α-aluminum(III) oxide, Sb substituting for Al (SbAl), charge state +2, free-carrier scattering neglected, defect concentration 1 × 10²⁰ cm⁻³, directionally averaged
functional: r2SCAN + T-matrix and Boltzmann transport
remark: this method missed its lab check on dopants that give free carriers; the defect's scattering is probably a little low
lattice thermal conductivity at 300 K (free paths limited by boundaries to 20 nm): 10.7 W/(m K)
lattice thermal conductivity at 300 K (free paths limited by boundaries to 100 nm): 16.4 W/(m K)
lattice thermal conductivity at 300 K (free paths limited by boundaries to 1000 nm): 23.6 W/(m K)

alpha-Ga2O3 (space group R-3c), Sb on Ga's site, neutral, 1e20 defects/cm³, averaged over directions
functional: r2SCAN + T-matrix and Boltzmann transport
remark: this method missed its lab check
lattice thermal conductivity at 300 K (free paths limited by boundaries to 20 nm): 5.38 W/(m K)
lattice thermal conductivity at 300 K (free paths limited by boundaries to 100 nm): 8.00 W/(m K)
lattice thermal conductivity at 300 K (free paths limited by boundaries to 1000 nm): 11.6 W/(m K)

zinc-blende GeSi (space group F-43m), Ca on Si's site, ordered model, neutral, Ca relaxed off the site, 1e20 defects/cm³
functional: HSE06 (partly with r2SCAN force constants) + T-matrix and Boltzmann transport
remark: the same calculation in r2SCAN missed its lab check; rough, as its electronic state depends on the k-points; the real, disordered material conducts heat much less well; rough, as it relaxed to another structure than r2SCAN's; that move may be an artifact of one k-point; rough, as its distortion may be an artifact of one k-point
lattice thermal conductivity at 300 K (with only the defect's mass change): 128 W/(m K)
lattice thermal conductivity at 300 K (with only the defect's force-constant change): 25.0 W/(m K)

4H-SiC (space group P63mc), Sb on Si's site, 4H polytype, hexagonal (h) Si site, charge +1, no free-carrier scattering, 1e20 defects/cm³, averaged over directions
functional: PBEsol (partly with r2SCAN force constants) + T-matrix and Boltzmann transport
remark: the same calculation in r2SCAN missed its lab check on dopants that give free carriers; the defect's scattering is probably a little low; from a small supercell, whose images affect the defect strongly
lattice thermal conductivity at 300 K (free paths limited by boundaries to 20 nm): 25.2 W/(m K)
lattice thermal conductivity at 300 K (free paths limited by boundaries to 100 nm): 53.0 W/(m K)
lattice thermal conductivity at 300 K (free paths limited by boundaries to 1000 nm): 85.0 W/(m K)

bixbyite diindium trioxide, P substituting for In (PIn), indium site of C2 point symmetry, charge q = +2, scattering from mobile carriers omitted
functional: PBEsol (partly with r2SCAN force constants) + T-matrix and Boltzmann transport
remark: the same calculation in r2SCAN missed its lab check on dopants that give free carriers; the defect's scattering is probably a little low
lattice thermal conductivity at 300 K (1e17 defects/cm³): 12.8 W/(m K)
lattice thermal conductivity at 300 K (1e18 defects/cm³): 12.7 W/(m K)
lattice thermal conductivity at 300 K (1e19 defects/cm³): 11.7 W/(m K)
lattice thermal conductivity at 300 K (1e20 defects/cm³): 8.01 W/(m K)

zinc-blende gallium monoarsenide, Li substituting for Ga (LiGa), charge state -2, free-carrier scattering neglected
functional: PBEsol (partly with r2SCAN force constants) + T-matrix and Boltzmann transport
remark: the same calculation in r2SCAN missed its lab check on dopants that give free carriers; the defect's scattering is probably a little low; the change in the bonds probably reaches beyond the atoms calculated; from a small supercell, whose images affect the defect strongly
lattice thermal conductivity at 300 K (1e17 defects/cm³): 35.9 W/(m K)
lattice thermal conductivity at 300 K (1e18 defects/cm³): 35.4 W/(m K)
lattice thermal conductivity at 300 K (1e19 defects/cm³): 31.8 W/(m K)
lattice thermal conductivity at 300 K (1e20 defects/cm³): 19.6 W/(m K)
lattice thermal conductivity at 300 K (1e21 defects/cm³): 7.76 W/(m K)

AlN, Bi at the Al position, charge +2, no free-carrier scattering, 1e20 defects/cm³, averaged over directions
functional: HSE06 (partly with r2SCAN force constants) + T-matrix and Boltzmann transport
remark: the same calculation in r2SCAN missed its lab check on dopants that give free carriers; from a small supercell, whose images affect the defect strongly
lattice thermal conductivity at 300 K (with only the defect's mass change): 118 W/(m K)

C (space group Fd-3m), Cl on C's site, charge +1, no free-carrier scattering
functional: HSE06 (partly with r2SCAN force constants) + T-matrix and Boltzmann transport
remark: the same calculation in r2SCAN missed its lab check on dopants that give free carriers; rough, as it's largely extrapolated to long waves; from a small supercell, whose images affect the defect strongly
lattice thermal conductivity at 300 K (1e21 defects/cm³): 171 W/(m K)

zinc-blende InP (space group F-43m), Ca on In's site, charge -1, no free-carrier scattering, 1e20 defects/cm³
functional: r2SCAN + T-matrix and Boltzmann transport
remark: this method missed its lab check on dopants that give free carriers
lattice thermal conductivity at 300 K (with only the defect's mass change): 37.8 W/(m K)

zinc-blende AlP (space group F-43m), W on Al's site, charge +1, 2 unpaired electrons, no free-carrier scattering, 1e20 defects/cm³
functional: r2SCAN + T-matrix and Boltzmann transport
remark: this method missed its lab check on dopants that give free carriers; leaves out scattering by the defect's spin or reorientation
lattice thermal conductivity at 300 K (with only the defect's mass change): 40.2 W/(m K)

baddeleyite-type hafnium(IV) oxide, C substituting for O (CO), C relaxed away from the three-coordinate oxygen site, resembling a vacancy–interstitial complex, +4 charge state, electron–phonon scattering not included, orientationally averaged
functional: PBEsol (partly with r2SCAN force constants) + T-matrix and Boltzmann transport
remark: the same calculation in r2SCAN missed its lab check on dopants that give free carriers; the defect's scattering is probably a little low; the host's anharmonic force constants fit less well than usual
lattice thermal conductivity at 300 K (1e17 defects/cm³): 13.1 W/(m K)
lattice thermal conductivity at 300 K (1e18 defects/cm³): 13.0 W/(m K)
lattice thermal conductivity at 300 K (1e19 defects/cm³): 12.3 W/(m K)
lattice thermal conductivity at 300 K (1e20 defects/cm³): 8.86 W/(m K)
lattice thermal conductivity at 300 K (1e21 defects/cm³): 4.04 W/(m K)

monoclinic ZrO2 (space group P21/c), As on Zr's site, charge -1, no free-carrier scattering, 1e20 defects/cm³, axes a < b < c
functional: HSE06 (partly with r2SCAN force constants) + T-matrix and Boltzmann transport
remark: the same calculation in r2SCAN missed its lab check on dopants that give free carriers; the defect's scattering is probably a little low; the host's anharmonic force constants fit less well than usual
lattice thermal conductivity at 300 K (along a): 9.84 W/(m K)
lattice thermal conductivity at 300 K (along b): 11.8 W/(m K)
lattice thermal conductivity at 300 K (perpendicular to a and b): 8.72 W/(m K)

diamond cubic elemental silicon (space group Fd-3m, No. 227), Fe interstitial (Fe_i), defect conc. 1E20/cm3, q = +1, 3 unpaired e⁻, excl. free-carrier scattering
functional: r2SCAN + T-matrix and Boltzmann transport
remark: this method missed its lab check on dopants that give free carriers; leaves out scattering by the defect's spin or reorientation; rough, as its electronic state depends on the k-points
lattice thermal conductivity at 300 K (with only the defect's force-constant change, as if it had no mass): 122 W/(m K)

BN (space group F-43m), vacancy on B's site, charge -3, no free-carrier scattering
functional: HSE06 (partly with r2SCAN force constants) + T-matrix and Boltzmann transport
remark: the same calculation in r2SCAN missed its lab check on dopants that give free carriers; the defect's scattering is probably a little low; a lower structure may have been missed; this charge state may not be the stable one
lattice thermal conductivity at 300 K (1e17 defects/cm³): 904 W/(m K)
lattice thermal conductivity at 300 K (1e18 defects/cm³): 893 W/(m K)
lattice thermal conductivity at 300 K (1e19 defects/cm³): 803 W/(m K)
lattice thermal conductivity at 300 K (1e20 defects/cm³): 486 W/(m K)
lattice thermal conductivity at 300 K (1e21 defects/cm³): 196 W/(m K)

rock-salt magnesium monoxide, Sr substituting for Mg (SrMg), neutral, defect concentration 1 × 10²⁰ cm⁻³
functional: PBEsol (partly with r2SCAN force constants) + T-matrix and Boltzmann transport
remark: the same calculation in r2SCAN missed its lab check
lattice thermal conductivity at 300 K (free paths limited by boundaries to 20 nm): 16.2 W/(m K)
lattice thermal conductivity at 300 K (free paths limited by boundaries to 100 nm): 24.3 W/(m K)
lattice thermal conductivity at 300 K (free paths limited by boundaries to 1000 nm): 31.7 W/(m K)

zinc-blende aluminium arsenide (space group F-43m, No. 216), Cu substituting for Al (CuAl), q = -2, defect density 1×10²⁰ cm⁻³, without phonon-carrier scattering
functional: r2SCAN + T-matrix and Boltzmann transport
remark: this method missed its lab check on dopants that give free carriers; the defect's scattering is probably a little low
lattice thermal conductivity at 300 K (with only the defect's force-constant change): 57.9 W/(m K)

β-Si3N4 (space group P63/m), H on N's site, 2c (on the threefold axis) N site, neutral, H relaxed off the site, averaged over directions
functional: r2SCAN + T-matrix and Boltzmann transport
remark: this method missed its lab check; rough, as it's largely extrapolated to long waves; this method makes the pure crystal's conductivity far too high; rough, as an atom is too loosely held to be harmonic
lattice thermal conductivity at 300 K (1e21 defects/cm³): 24.4 W/(m K)

diamond-cubic Ge (space group Fd-3m), interstitial As, charge -1, no free-carrier scattering, 1e20 defects/cm³
functional: HSE06 (partly with r2SCAN force constants) + T-matrix and Boltzmann transport
remark: the same calculation in r2SCAN missed its lab check on dopants that give free carriers; from a small supercell, whose images affect the defect strongly
lattice thermal conductivity at 300 K (with only the defect's force-constant change, as if it had no mass): 33.6 W/(m K)

wurtzite zinc monoxide, C substituting for O (CO), 1×10^20 uncharged defects per cm³, each with 2 unpaired electrons, mean over directions
functional: PBEsol (partly with r2SCAN force constants) + T-matrix and Boltzmann transport
remark: the same calculation in r2SCAN missed its lab check; leaves out scattering by the defect's spin or reorientation; the change in the bonds probably reaches beyond the atoms calculated; from a small supercell, whose images affect the defect strongly
lattice thermal conductivity at 300 K (free paths limited by boundaries to 20 nm): 9.46 W/(m K)
lattice thermal conductivity at 300 K (free paths limited by boundaries to 100 nm): 17.6 W/(m K)
lattice thermal conductivity at 300 K (free paths limited by boundaries to 1000 nm): 27.6 W/(m K)

wurtzite beryllium monoxide, H substituting for O (HO), charge state +1, free-carrier scattering neglected, defect concentration 1 × 10²⁰ cm⁻³, directionally averaged
functional: PBEsol (partly with r2SCAN force constants) + T-matrix and Boltzmann transport
remark: the same calculation in r2SCAN missed its lab check on dopants that give free carriers; the defect's scattering is probably a little low
lattice thermal conductivity at 300 K (free paths limited by boundaries to 20 nm): 44.7 W/(m K)
lattice thermal conductivity at 300 K (free paths limited by boundaries to 100 nm): 97.4 W/(m K)
lattice thermal conductivity at 300 K (free paths limited by boundaries to 1000 nm): 159 W/(m K)

cubic gallium monophosphide, Al substituting for Ga (AlGa), neutral, defect concentration 1 × 10²⁰ cm⁻³
functional: HSE06 (partly with r2SCAN force constants) + T-matrix and Boltzmann transport
remark: the same calculation in r2SCAN missed its lab check
lattice thermal conductivity at 300 K (free paths limited by boundaries to 20 nm): 7.48 W/(m K)
lattice thermal conductivity at 300 K (free paths limited by boundaries to 100 nm): 19.0 W/(m K)
lattice thermal conductivity at 300 K (free paths limited by boundaries to 1000 nm): 47.1 W/(m K)

rutile tin(IV) oxide (space group P42/mnm, No. 136), Mg substituting for Sn (MgSn), charge state -2, free-carrier scattering neglected, defect concentration 1 × 10²⁰ cm⁻³, directionally averaged
functional: HSE06 (partly with r2SCAN force constants) + T-matrix and Boltzmann transport
remark: the same calculation in r2SCAN missed its lab check on dopants that give free carriers
lattice thermal conductivity at 300 K (with only the defect's mass change): 41.2 W/(m K)

aluminium antimonide (AlSb) (space group F-43m, No. 216), Sn substituting for Al (SnAl), q = +1, defect density 1×10²⁰ cm⁻³, without phonon-carrier scattering
functional: HSE06 (partly with r2SCAN force constants) + T-matrix and Boltzmann transport
remark: the same calculation in r2SCAN missed its lab check on dopants that give free carriers; the defect's scattering is probably a little low
lattice thermal conductivity at 300 K (free paths limited by boundaries to 20 nm): 5.23 W/(m K)
lattice thermal conductivity at 300 K (free paths limited by boundaries to 100 nm): 11.9 W/(m K)
lattice thermal conductivity at 300 K (free paths limited by boundaries to 1000 nm): 22.4 W/(m K)

ZnInGaO4 (space group R3m), interstitial Li, ordered model, charge +1, no free-carrier scattering, 1e20 defects/cm³
functional: PBEsol (partly with r2SCAN force constants) + T-matrix and Boltzmann transport
remark: the same calculation in r2SCAN missed its lab check on dopants that give free carriers; the defect's scattering is probably a little low; the real, disordered material conducts heat much less well
lattice thermal conductivity at 300 K (perpendicular to c): 22.0 W/(m K)
lattice thermal conductivity at 300 K (along c): 17.3 W/(m K)

wurtzite gallium mononitride (space group P63mc, No. 186), Si interstitial (Si_i), charge state +4, free-carrier scattering neglected, defect concentration 1 × 10²⁰ cm⁻³, directionally averaged
functional: r2SCAN + T-matrix and Boltzmann transport
remark: this method missed its lab check on dopants that give free carriers; the defect's scattering is probably a little low
lattice thermal conductivity at 300 K (free paths limited by boundaries to 20 nm): 12.1 W/(m K)
lattice thermal conductivity at 300 K (free paths limited by boundaries to 100 nm): 21.5 W/(m K)
lattice thermal conductivity at 300 K (free paths limited by boundaries to 1000 nm): 38.0 W/(m K)

cubic boron monoarsenide (space group F-43m, No. 216), Ni interstitial (Ni_i), neutral, defect concentration 1 × 10²⁰ cm⁻³
functional: r2SCAN + T-matrix and Boltzmann transport
remark: this method missed its lab check; rough, as an atom is too loosely held to be harmonic
lattice thermal conductivity at 300 K (free paths limited by boundaries to 20 nm): 21.5 W/(m K)
lattice thermal conductivity at 300 K (free paths limited by boundaries to 100 nm): 69.0 W/(m K)
lattice thermal conductivity at 300 K (free paths limited by boundaries to 1000 nm): 156 W/(m K)